First-principles data

[HSE06 hybrid DFT] NbWCN (space group Cm), neutral N vacancy (next to 1 Nb and 5 W), 24-atom cell: electronic density of states near the Fermi level (within about 0.4 eV) = 0.224 states/eV per atom
[vdW-DF2] RhPt2Sn4 (space group C2/m): electronic density of states near the Fermi level (within about 0.4 eV) = 0.369 states/eV per atom
[r2SCAN meta-GGA] Sc5CSe4 (space group I4/m): electronic density of states near the Fermi level (within about 0.4 eV) = 0.466 states/eV per atom
[rVV10] In2Sb2Se3Te3 (space group P1), Bi substituting for Te (site 3 of 3), 1 in 9: electronic density of states near the Fermi level (within about 0.4 eV) = 0.364 states/eV per atom
[vdW-DF3-opt1] Sr5Pb3F (space group Fmmm), P-for-F substitution (P_F), 1 in every 4 substituted (remark: doubtful: a label or description may not fit the structure that was computed): electronic density of states near the Fermi level (within about 0.4 eV) = 0.562 states/eV per atom
[DFT (PBEsol)] Nb3Si2 (space group P4/mbm), Hf-for-Nb substitution (Hf_Nb) (6-fold site), 1 in every 18 substituted: electronic density of states near the Fermi level (within about 0.4 eV) = 0.575 states/eV per atom
[r2SCAN meta-GGA] Sc6NbO12 (space group R-3): electronic density of states near the Fermi level (within about 0.4 eV) = 0.590 states/eV per atom
[mBEEF] ordered FeTe0.75Se0.25S (space group Cm): electronic density of states near the Fermi level (within about 0.4 eV) = 0.423 states/eV per atom, ΔE_mix vs. P2/m FeSeS and P2/m FeTeS = 21.07 meV/atom
[DFT (PBEsol)] RuCo2Ni (space group P-6m2), Fe substituting for Ru, 1 in 9: electronic density of states near the Fermi level (within about 0.4 eV) = 1.265 states/eV per atom, spin polarization near E_F = -25.10 %, highest spin moment of any atom = 1.775 μB
[DFT (PBEsol)] WAl5 (space group P6322), Bi substituting for Al (site 3 of 3), 1 in 30: electronic density of states near the Fermi level (within about 0.4 eV) = 0.239 states/eV per atom
[DFT-LDA] Y3Sc3RhSi2 (space group P-62m): electronic density of states near the Fermi level (within about 0.4 eV) = 1.144 states/eV per atom
[HISS] Hf3Zn3N (space group Fd-3m), Nb substituting for Hf, 1 in 12: electronic density of states near the Fermi level (within about 0.4 eV) = 0.432 states/eV per atom
[DFT (PBEsol)] Sr19LaPd8In4 (space group Cm): electronic density of states near the Fermi level (within about 0.4 eV) = 0.609 states/eV per atom
[r2SCAN meta-GGA] V4ZnC2S (space group P-6m2): electronic density of states near the Fermi level (within about 0.4 eV) = 0.594 states/eV per atom
[r2SCAN-L] ZrNb2Si2C5 (space group P3m1), N-for-C substitution (N_C) (next to 3 Nb and 1 Si), 1 in every 20 substituted: electronic density of states near the Fermi level (within about 0.4 eV) = 0.292 states/eV per atom
[r2SCAN meta-GGA] Ir3PtGe4 (space group Pm), Sb substituting for Ge (next to 4 Ir and 2 Pt), 1 in 16: electronic density of states near the Fermi level (within about 0.4 eV) = 0.291 states/eV per atom